First-principles data

We ran r2SCAN on r2SCAN+rVV10 geometries on a surface In atom (bonded to 4 O, and to 2 F of the adsorbate; 1.3 Å below the adsorbate-free surface's top heavy atom) beside reacted MoF6 (turned into F6MoO (with O from the slab, on In and Zn)) on amorphous InGaZnO4 surface at a coverage of 6.9 OH per nm² (0.86 nm⁻² coverage) (remark: one small patch, and a learned potential made the glass; the surface is metastable, as it has a lower form; other products may be lower) and found that its Bader charge of In (ground state) is 2.02 e and its Bader charge of In (with the core hole, counting its charge) is 2.48 e. When the etch step (*O)SiF3 + CH3F(g) → *OCH3 + SiF4(g) (CH3F breaking the last Si-O back bond; once the site has reacted with 2 HF) on α-cristobalite SiO2(101) surface with 4.9 single silanols/nm² (periodic slab with a lateral area of 1.63 nm²) is calculated with RPBE//r2SCAN+rVV10 (remark: r2SCAN+rVV10 missed its lab check on barriers; a higher saddle may lie on the way; the saddle covers only a later part of the step; the saddle covers only part of the step), the reverse barrier (from the adsorbed products) is 3.35 eV. We ran r2SCAN+rVV10 on the reaction O-H* + HfCp(NMe2)3 → O-Hf(C5H5)(NMe2)2* + HNMe2 (HfCp(NMe2)3 = (cyclopentadienyl)tris(dimethylamido)hafnium) at a full inhibitor layer of hexanethiol (bound by HexSH + OH* → C6H13S* + H2O; 4.2 per nm²) on a-HfO2 with a surface OH coverage of 6.7 per nm² (lateral cell area: 1.19 nm²) (remark: not checked against measurements; from a constrained structure, not a true saddle; one patch of a glass that a learned potential made) and found that its transition-state energy (relative to the separated reactants) is 4.43 eV, its activation barrier (from the adsorbed state) is 5.12 eV and its shift of the transition-state energy by the inhibitor (inhibited less uninhibited surface, each at its best site) is 6.16 eV. When the decomposition step of surface-bound cyclic C(CC)CCHCHCHCH to cyclic C(CC)CCCHCHCH plus adsorbed H on Ru(10-15) is calculated with harmonic transition-state theory on optB88-vdW//rev-vdW-DF2 (remark: the same calculation in rev-vdW-DF2 missed its lab check on barriers), the log10 of the forward rate constant in s⁻¹ (200 °C) is 6.9, the log10 of the forward rate constant in s⁻¹ (300 °C) is 8.1, the log10 of the forward rate constant in s⁻¹ (400 °C) is 8.9 and the log10 of the backward rate constant in s⁻¹ (300 °C, per site at unit coverages) is 7.3.